Calculated properties

Crystal, Space group, Case, Functional, Remark, Result
Li2CdSiS2Se2, Pm, -, DFT (r2SCAN), -, orientationally averaged effective hole mass (harmonic average) 0.840 m₀; median optical transition energy E_med 6.715 eV; ΔE relative to the Fmm2 configuration 1.243 meV/atom
MgCd2Zn3Te6, Pmm2, -, SCAN+rVV10, -, orientationally averaged effective hole mass (harmonic average) 0.267 m₀
C14H8Se2, P21/c, +2% (100) biaxial strain, rVV10, doubtful, orientationally averaged effective hole mass (harmonic average) 2.182 m₀
B2S2O9, C2, under 1.5 GPa pressure, PBEsol+D3(BJ), doubtful, orientationally averaged effective hole mass (harmonic average) 2.641 m₀
Ruddlesden-Popper Sr2TiO4, I4/mmm, +4.5% shear strain between [110] and [001], SCAN, doubtful, orientationally averaged effective hole mass (harmonic average) 1.525 m₀
C7H9NO2S, P1, under 2 GPa pressure, r2SCAN+D3(BJ), doubtful: the cell isn't fully relaxed, orientationally averaged effective hole mass (harmonic average) 2.525 m₀
LaSH, P-6m2, under 3 GPa pressure, DFT (LDA), -, orientationally averaged effective hole mass (harmonic average) 0.385 m₀
MgPb2ZnS4, I-4, -, DFT (PBEsol), -, orientationally averaged effective hole mass (harmonic average) 0.756 m₀
W2Mo2SSe7, P3m1, +0.5% (0001) biaxial strain, r2SCAN+rVV10, -, orientationally averaged effective hole mass (harmonic average) 1.097 m₀; strain energy per atom 0.681 meV/atom; average in-plane stress (σ_xx + σ_yy)/2 (tensile > 0) 1.163 GPa
Hf3TiO8, Cmmm, -, DFT (PBEsol), doubtful, orientationally averaged effective hole mass (harmonic average) 0.683 m₀
tetragonal silver gallium sulfide, -, -1.6% (100) biaxial strain, DFT (r2SCAN), -, orientationally averaged effective hole mass (harmonic average) 0.546 m₀; strain energy per atom 2.374 meV/atom; average in-plane stress (σ_xx + σ_yy)/2 (tensile > 0) -1.041 GPa
MgSb4O8, P-1, cell parameters taken from MgBi4O8, r2SCAN+D3(BJ), -, orientationally averaged effective hole mass (harmonic average) 1.471 m₀
Al7As4Sb3, R3, "under uniaxial strain of +2.4% in the [0001] direction, other dimensions fixed", mTASK, -, orientationally averaged effective hole mass (harmonic average) 0.290 m₀
niobium oxide diiodide, C2/m, -, SCAN+rVV10, doubtful, orientationally averaged effective hole mass (harmonic average) 1.678 m₀
Zn2MoO4, C2/c, +1.2% uniaxial strain along [010], WC, -, orientationally averaged effective hole mass (harmonic average) 0.322 m₀
Si2H4O2SSe, Pc, -, DFT (PBEsol), -, orientationally averaged effective hole mass (harmonic average) 2.866 m₀
Cs2BaF4, I4/mmm, -, mBEEF, doubtful, orientationally averaged effective hole mass (harmonic average) 6.093 m₀
K3GaP2, C2/c, -, LMBJ, doubtful, orientationally averaged effective hole mass (harmonic average) 3.211 m₀
barium molybdate, I41/a, under 16 GPa pressure, SCAN, doubtful, orientationally averaged effective hole mass (harmonic average) 2.704 m₀
scandium niobate, Cmmm, uniaxially strained by +1.6% along [100], DFT (PBEsol), -, orientationally averaged effective hole mass (harmonic average) 2.186 m₀; strain energy per atom 3.737 meV/atom; applied uniaxial stress (σ > 0 for tension) 6.686 GPa
Cs5AgAs2, R-3m, -, DFT (PBEsol), -, orientationally averaged effective hole mass (harmonic average) 0.693 m₀; Voigt–Reuss–Hill shear modulus 6.25 GPa; VRH Young's modulus 16.60 GPa; elastic modulus C11 28.71 GPa; elastic modulus C12 14.37 GPa
magnesium chloride, -, "2D form, +1% in-plane biaxial strain", DFT (PBEsol), -, orientationally averaged effective hole mass (harmonic average) 0.980 m₀; strain energy per atom 1.103 meV/atom; mean in-plane stress (σ_xx + σ_yy)/2 (negative in compression) 0.479 N/m
In6GaAlN8, P3m1, "(0001) plane strained biaxially by +2.4%, remaining dimensions unchanged", DFT (PBEsol), doubtful: the gap is so narrow that the bands may be inverted, orientationally averaged effective hole mass (harmonic average) 0.105 m₀
PbH3Cl, Cmc21, at 1 GPa, HLE17, doubtful, orientationally averaged effective hole mass (harmonic average) 1.761 m₀
Cu2ZnTiS2Se2, Fmm2, -, DFT (PBEsol), -, orientationally averaged effective hole mass (harmonic average) 0.802 m₀; Voigt–Reuss–Hill shear modulus 17.48 GPa; VRH Young's modulus 48.86 GPa; ν_H 0.398; polycrystalline longitudinal sound velocity 4.605 km s⁻¹
MgSc2S4, R-3m, -, r2SCAN+rVV10, -, orientationally averaged effective hole mass (harmonic average) 1.745 m₀
Ir2Sn2SeS, Pc, +1.2% biaxial strain in the (010) plane, DFT (r2SCAN), doubtful, orientationally averaged effective hole mass (harmonic average) 0.313 m₀
A-type Y2O3, P-3m1, "-3.6% uniaxial strain along [1-100], other dimensions held", mBJ, -, orientationally averaged effective hole mass (harmonic average) 1.134 m₀
SrAuO2, C2/m, -, hybrid DFT (HSE06), "doubtful: the k-points may have missed a band edge, or a crossing of bands", orientationally averaged effective hole mass (harmonic average) 1.437 m₀
C8H9BrN2O3, P-1, -, HSE06+D3, doubtful, orientationally averaged effective hole mass (harmonic average) 7.854 m₀
CS2, Cmce, -, PBEsol+D3, -, orientationally averaged effective hole mass (harmonic average) 1.703 m₀
C4H6N4O3S2, P-1, under 4 GPa pressure, r2SCAN+D3(BJ)-ATM, doubtful, orientationally averaged effective hole mass (harmonic average) 4.406 m₀